First-principles data

According to GGA-PBEsol, Ta4Al3 (space group P6/mmm) has a density of states within about 0.2 eV of the Fermi energy of 0.812 states/eV per atom.

At the GGA-PBEsol level, MgMnNi4Au2N2 (space group I4/mmm) (remark: not the ground state; without LO-TO splitting) shows a highest Γ-point phonon frequency of 625 1/cm.

According to PET-OMat-S (machine-learned potential), Au4SiP (space group R-3m) has a compression modulus of 96 GPa.

According to GGA-PBEsol, Au2AgZn (space group R-3m) has an elastic modulus C13 of 114.0 GPa, an elastic modulus C33 of 215.8 GPa, an elastic modulus C44 of 31.38 GPa, a ħω_p (directional average) of 8.130 eV, a Drude ħω_p (ab-plane component) of 7.897 eV and a Drude plasma energy ħω_p along the c axis of 8.579 eV.

According to PET-OMat-S (machine-learned potential), Au4Si (space group I-42m) (-1.5% [110] uniaxial strain) has an energy relative to the unstrained structure of 0.418 meV per atom and a σ_uniaxial (tensile > 0) of -0.465 GPa.

At the MACE-MPA-0+D3(BJ) (machine-learned potential) level, CuNbO3 (space group C2/m) (-2% biaxial strain in the (001) plane) shows a lowest zone-center optical phonon frequency (negative if imaginary) of 43.65 1/cm.

At the SevenNet-0 (machine-learned potential) level, ZrPtPdZn (space group F-43m) shows an elastic modulus C11 of 119.1 GPa, an elastic modulus C12 of 156.8 GPa and an elastic modulus C44 of -44.81 GPa.

At the r2SCAN+D3(BJ) level, AcAgOSe (space group P4/nmm) ((110) in-plane biaxial strain of +1.5%) shows an energy relative to the unstrained structure of 3.517 meV per atom and an average in-plane stress (tensile positive) of 1.750 GPa.

At the GGA-PBEsol level, RbNa2TeH (space group P4/mmm) (remark: doubtful: two programs disagree under PBEsol) shows a lowest zone-center optical phonon frequency (negative if imaginary) of -33.78 1/cm.

At the r²SCAN level, ZrAgGa2 (space group P4/mmm) ((001) in-plane biaxial strain of +1.5%) shows a density of states within about 0.2 eV of the Fermi energy of 0.328 states/eV per atom, a Fermi-surface average of v_F of 6.821 10⁵ m/s, an energy relative to the unstrained structure of 4.373 meV per atom and an average in-plane stress (tensile positive) of 2.491 GPa.

At the HSE03 level, Hf4N (space group Pm-3m) (-2.25% strain along the [001] axis, no transverse cell relaxation) shows a density of states within about 0.2 eV of the Fermi energy of 0.797 states/eV per atom, an energy relative to the unstrained structure of 7.207 meV per atom and a σ_uniaxial (tensile > 0) of -5.964 GPa.

At the r²SCAN level, RbCaSbBr6 (space group P312) (remark: without LO-TO splitting) shows a highest Γ-point phonon frequency of 212 1/cm.

At the GGA-PBEsol level, MnAs2 (space group Pnnm) shows a density of states within about 0.2 eV of the Fermi energy of 0.370 states/eV per atom, a near-E_F spin polarization of -96.69 % and a maximum local spin moment of 1.048 μB.

At the GGA-PBEsol level, MoIr (space group P4/mmm) shows a compression modulus of 343 GPa.

At the r²SCAN level, Ru2CoAl4 (space group R-3m) (-1% [11-20] uniaxial strain) shows a density of states within about 0.2 eV of the Fermi energy of 0.491 states/eV per atom, an energy relative to the unstrained structure of 0.892 meV per atom and a σ_uniaxial (tensile > 0) of -2.014 GPa.

According to LDA, TaCo2Ru (space group P4/mmm) has an atomic volume of 12.3 Å³ per atom.

At the r2SCAN+D3(BJ) level, RbNaMgO2 (space group C2/c) ((001) in-plane biaxial strain of -1.5%) shows a calculated minimum direct energy gap of 3.623 eV.

According to HSEsol, K2LiSb (space group R3m) has a calculated minimum direct energy gap of 1.183 eV and a hole eff. mass (directional harmonic avg.) of 0.422 m_e.

At the LDA level, AgPF6 (space group Fm-3m) shows an atomic volume of 15.5 Å³ per atom.

According to r²SCAN, AlBP2 (space group R3m) (under +2.4% shear between [1-100] and [0001]) has an energy relative to the unstrained structure of 1.950 meV per atom and a shear stress component of 1.619 GPa.

According to WC, LuScIn2N4 (space group P2/m) has a calculated minimum direct energy gap of 1.901 eV.

At the HSE level, Cs2Cd2SPo2 (space group C2/m) (+3% strain along the [001] axis, no transverse cell relaxation) shows an average nearest-neighbor distance of 2.915 angstrom, a shortest Cs–neighbor distance in the first coordination shell of 3.456 angstrom and a longest Cs bond length in the first coordination shell of 3.456 angstrom.

At the MACE-MPA-0 (machine-learned potential) level, CaYCuAg (space group F-43m) shows a longitudinal sound velocity v_l (polycrystalline) of 3.972 km s⁻¹, a transverse elastic wave velocity in the polycrystal of 2.191 km s⁻¹ and a θ_D from elastic constants of 254.4 K.

At the BEEF-vdW level, LiInMn2Sn2 (space group Imma) (remark: doubtful) shows a near-E_F spin polarization of -23.07 %.